Calculated properties

When intermetallic KNa4In2 [No. 59] is calculated with r2SCAN+rVV10, the ρ_calc is 2.54 g/cm3, the energy above the convex hull of competing phases is 38 meV atom⁻¹, the cohesive energy E_c is 1.64 eV per atom and the electronic DOS g(E_F) is 0.43 per eV per atom.